DFT results

A Sc substitutional on Hf adjacent to a Ta substitutional on Hf in baddeleyite-type HfO2 (spin-1/2 center with charge -1 and roughly C1 symmetry) was studied in PBEsol on HSE06 geometries, where its total spin-up minus spin-down population of the Hf atoms equals 0.16 electrons, its total spin-up minus spin-down population of the O atoms equals 0.29 electrons, its total spin-up minus spin-down population of the Sc atoms equals 0.01 electrons and its total spin-up minus spin-down population of the Ta atoms equals 0.55 electrons.